Within PBEsol ΔSCF on r2SCAN geometries, a Ti atom (bonded to 5 N at 2.06 to 2.12 Å; 2.2 Å from the defect's centre; 2.1 Å into the electrode from the electrode's outer plane) at an N vacancy (4.2 Å into the electrode from the electrode's outer plane) in a stack of HfO2 (monoclinic, (010) orientation) between TiN(001) electrode layers (remark: atoms' shifts narrowly missed their lab check; one small model of the interface; the stack has a lower, rebuilt form) is found to have a Ti 2p binding energy shift with respect to the same atom without the defect of -0.20 eV, a ΔE_B^initial(Ti 2p) vs. the same atom without the defect of -0.26 eV and a Ti 2p ΔBE, final-state part (with defect minus without, same atom) of 0.06 eV. Within r2SCAN ΔSCF, a Ti atom (bonded to 1 O at 2.03 Å, 1 H at 2.06 Å, 1 C at 2.13 Å and 3 Al at 2.71 to 3.05 Å; bonded to the added H; in the electrode's outer plane) at interstitial H (1.8 Å into the monoclinic HfO2(001) from the electrode's outer plane) in a stack of monoclinic HfO2(001) between Ti3AlC(001) electrodes (remark: atoms' shifts narrowly missed their lab check; one small model of the interface; the stack's own moments are left out) is found to have a Ti 2p binding energy shift with respect to the same atom without the defect of 0.03 eV. Within HSE06 ΔSCF on r2SCAN geometries, a Pt atom occupying a Ti lattice site in rutile titanium dioxide (P42/mnm) (charge -2, atom: Ti with 6 O at 1.89 to 2.00 Å, 3.6 Å from the defect) (remark: such values missed their lab check, which had only other elements; the ground state's spin is unsure; less sure, as charge may have moved towards the hole) is found to have a binding-energy shift of the Ti 2p photoemission peak from its position in the defect-free material of -2.85 eV. Within PBEsol ΔSCF on r2SCAN geometries, a Ti atom (bonded to 5 N at 2.05 to 2.16 Å; 2.2 Å from the defect's centre; 4.3 Å into the electrode from the electrode's other outer plane) at an N vacancy (4.3 Å into the electrode from the electrode's outer plane) in a stack of sandwich of non-crystalline Al2O3 between TiN(001) slabs (oxygen content raised by 5.2 atoms per nm²) (remark: atoms' shifts narrowly missed their lab check; one small model of the interface; the stack has a lower, rebuilt form) is found to have a Ti 2p binding energy shift with respect to the same atom without the defect of -0.31 eV, a ΔE_B^initial(Ti 2p) vs. the same atom without the defect of -0.33 eV and a Ti 2p ΔBE, final-state part (with defect minus without, same atom) of 0.02 eV. Within LAK ΔSCF on r2SCAN geometries, a Ti atom (bonded to 5 N at 1.93 to 2.13 Å; 2.2 Å from the defect's centre; in the electrode's outer plane) at an O vacancy (1.9 Å into the amorphous Ta2O5 from the electrode's outer plane) in a stack of sandwich of non-crystalline Ta2O5 between TiN(001) slabs (oxygen content raised by 5.2 atoms per nm²) (remark: atoms' shifts narrowly missed their lab check; one small model of the interface; a lower structure may be missing) is found to have a Ti 2p binding energy shift with respect to the same atom without the defect of -0.35 eV.